Q: What does PBE+U give for ZnCuRh4O8 [F-43m] (-1.2% biaxial strain in the (111) plane)?
A: The density of electronic states g(E) within roughly 0.4 eV on either side of the Fermi level is 0.382 states/eV per atom, the E_strained − E_unstrained is 2.551 meV/atom and the ⟨σ_∥⟩ (tension positive) is -2.826 GPa.

Task: estimate the LDA result for ScB5P6 [P-62m, no. 189] (2 GPa).
Answer: density of electronic states g(E) within roughly 0.4 eV on either side of the Fermi level 0.151 states/eV per atom

Task: estimate the PBE+D3(BJ) result for TaMoS2Se2 [P3m1, no. 156].
Answer: density of electronic states g(E) within roughly 0.4 eV on either side of the Fermi level 0.342 states/eV per atom

Task: estimate the r2SCAN+rVV10 result for HfZr2VS8 [Amm2] (remark: doubtful: the average over energy may be far from the value at the Fermi level itself, and can even change the other way).
Answer: density of electronic states g(E) within roughly 0.4 eV on either side of the Fermi level 0.115 states/eV per atom

Task: estimate the PBEsol result for Zr5HfN6 [P2/m, no. 10] (under biaxial strain of +2.4% in the (001) plane).
Answer: density of electronic states g(E) within roughly 0.4 eV on either side of the Fermi level 0.324 states/eV per atom, E_strained − E_unstrained 19.56 meV/atom and ⟨σ_∥⟩ (tension positive) 10.60 GPa

Q: What does PBE give for Hf3Si4N7 [Immm, no. 71]?
A: The density of electronic states g(E) within roughly 0.4 eV on either side of the Fermi level is 0.272 states/eV per atom.

Q: What does LDA give for VTiSi4 [P2/c, no. 13] ([100] axis strained by +2%, remaining dimensions unchanged)?
A: The density of electronic states g(E) within roughly 0.4 eV on either side of the Fermi level is 0.389 states/eV per atom, the E_strained − E_unstrained is 4.696 meV/atom and the tension-positive uniaxial stress is 5.961 GPa.

Q: What does PBEsol give for Ta3CS2 [Amm2, no. 38]?
A: The density of electronic states g(E) within roughly 0.4 eV on either side of the Fermi level is 0.482 states/eV per atom.

Q: What does LDA give for W3HfC2 [P63/mmc, no. 194] (under biaxial strain of +2% in the (0001) plane)?
A: The density of electronic states g(E) within roughly 0.4 eV on either side of the Fermi level is 0.776 states/eV per atom.

Q: What does r²SCAN give for Sn4TaS10 [P-3m1, no. 164] (+0.8% [1-100] uniaxial strain)?
A: The density of electronic states g(E) within roughly 0.4 eV on either side of the Fermi level is 0.163 states/eV per atom.

Q: What does PBEsol give for NbCr3Ta2C6 [Pmmm, no. 47] (+0.75% [010] uniaxial strain) (remark: doubtful)?
A: The density of electronic states g(E) within roughly 0.4 eV on either side of the Fermi level is 0.532 states/eV per atom.

Task: estimate the GFN1-xTB (tight binding) result for Chevrel-phase SnMo6S8 (-0.8% [0001] uniaxial strain).
Answer: density of electronic states g(E) within roughly 0.4 eV on either side of the Fermi level 0.603 states/eV per atom, E_strained − E_unstrained 0.695 meV/atom and tension-positive uniaxial stress -1.417 GPa

Q: What does vdW-DF2 give for Sn3Ge2C9 [R3m, no. 160] (1 GPa)?
A: The density of electronic states g(E) within roughly 0.4 eV on either side of the Fermi level is 0.122 states/eV per atom.

Task: estimate the LAK result for MoHfSi [Pnma, no. 62] (sheared by +6.75% between the [010] and [001] axes).
Answer: density of electronic states g(E) within roughly 0.4 eV on either side of the Fermi level 0.375 states/eV per atom

Q: What does r2SCAN+rVV10 give for WGeC2 [P3m1, no. 156] (constrained to the WSiC2 lattice)?
A: The density of electronic states g(E) within roughly 0.4 eV on either side of the Fermi level is 0.296 states/eV per atom.

Q: What does PBEsol give for ordered Cs0.5Na0.5Cd4Bi3 [Pmmm, no. 47]?
A: The density of electronic states g(E) within roughly 0.4 eV on either side of the Fermi level is 0.290 states/eV per atom.

Task: estimate the SCAN result for InGa2N3 [P-3m1, no. 164] (constrained to the Sc2InN3 lattice) (remark: doubtful).
Answer: density of electronic states g(E) within roughly 0.4 eV on either side of the Fermi level 0.056 states/eV per atom

Q: What does PBE give for Al8CuAg3 [C222, no. 21] (under biaxial strain of +1.6% in the (001) plane)?
A: The density of electronic states g(E) within roughly 0.4 eV on either side of the Fermi level is 0.348 states/eV per atom and the ⟨σ_∥⟩ (tension positive) is 1.803 GPa.

Task: estimate the PBE result for BiLi4Ag2Sb [P4/nmm, no. 129] (+1% [100] uniaxial strain).
Answer: density of electronic states g(E) within roughly 0.4 eV on either side of the Fermi level 0.176 states/eV per atom

Task: estimate the PBE result for VTiNb2O8 [Cm, no. 8] (+1.5% [001] uniaxial strain).
Answer: density of electronic states g(E) within roughly 0.4 eV on either side of the Fermi level 0.397 states/eV per atom, near-E_F spin polarization 53.03 % and largest on-site spin moment 1.700 μ_B

Task: estimate the r²SCAN result for Mn3Fe13 [P4/mmm, no. 123].
Answer: density of electronic states g(E) within roughly 0.4 eV on either side of the Fermi level 0.981 states/eV per atom, near-E_F spin polarization -26.27 % and largest on-site spin moment 3.085 μ_B

Task: estimate the AM05 result for V2GaO4 [Fd-3m] (-2% biaxial strain in the (110) plane).
Answer: density of electronic states g(E) within roughly 0.4 eV on either side of the Fermi level 0.645 states/eV per atom

Task: estimate the r²SCAN result for MoRe2O9 [P4/mmm, no. 123] (-3% [110] uniaxial strain).
Answer: density of electronic states g(E) within roughly 0.4 eV on either side of the Fermi level 0.162 states/eV per atom, E_strained − E_unstrained 9.262 meV/atom and tension-positive uniaxial stress -7.100 GPa

Task: estimate the LAK result for Sb4Ga3BN8 [Pm, no. 6].
Answer: density of electronic states g(E) within roughly 0.4 eV on either side of the Fermi level 0.183 states/eV per atom

Task: estimate the PBE result for MoTiSr3O7 [I4mm, no. 107] (under biaxial strain of +1% in the (100) plane).
Answer: density of electronic states g(E) within roughly 0.4 eV on either side of the Fermi level 0.232 states/eV per atom, E_strained − E_unstrained 2.271 meV/atom and ⟨σ_∥⟩ (tension positive) 2.891 GPa

Task: estimate the LDA result for Li2FeNi3O8 [R-3m] (+0.75% biaxial strain in the (0001) plane).
Answer: density of electronic states g(E) within roughly 0.4 eV on either side of the Fermi level 0.482 states/eV per atom, near-E_F spin polarization -52.62 %, largest on-site spin moment 1.142 μ_B, E_strained − E_unstrained 0.742 meV/atom and ⟨σ_∥⟩ (tension positive) 2.096 GPa

Task: estimate the r²SCAN result for Pd4Ni4Ge3Si5 [Pm] (on the lattice of Co4Ni4Ge3Si5).
Answer: density of electronic states g(E) within roughly 0.4 eV on either side of the Fermi level 0.255 states/eV per atom

Task: estimate the LDA result for TiVCo2Si2 [Pmn21] (+1.5% biaxial strain in the (001) plane).
Answer: density of electronic states g(E) within roughly 0.4 eV on either side of the Fermi level 0.841 states/eV per atom

Q: What does vdW-DF-C09 give for PbSn3Ge4Si4 [Cm, no. 8] ([010] axis strained by +1%, remaining dimensions unchanged)?
A: The density of electronic states g(E) within roughly 0.4 eV on either side of the Fermi level is 0.060 states/eV per atom.

Q: What does RPBE give for spinel Ti2MgO4?
A: The density of electronic states g(E) within roughly 0.4 eV on either side of the Fermi level is 0.595 states/eV per atom.

Q: What does r²SCAN give for VTiSi2 [Pmm2, no. 25] (+2.4% biaxial (010) strain at constant perpendicular cell length)?
A: The density of electronic states g(E) within roughly 0.4 eV on either side of the Fermi level is 0.658 states/eV per atom and the ⟨σ_∥⟩ (tension positive) is 6.686 GPa.

Task: estimate the PBEsol result for CoNi4Si10 [I4/mmm] (-2% uniaxial strain along [100]).
Answer: density of electronic states g(E) within roughly 0.4 eV on either side of the Fermi level 0.235 states/eV per atom, E_strained − E_unstrained 2.521 meV/atom and tension-positive uniaxial stress -3.006 GPa